We ran r²SCAN+rVV10 on Sm(0001) on top of LaAsTe(101) and found that its shortest distance across is 2.84 Å and its interface dipole is -0.392 eV. We ran r²SCAN+rVV10 on LiZn(110) on top of InF3(10-14) and found that its shortest distance across is 1.80 Å and its interface dipole is -0.817 eV.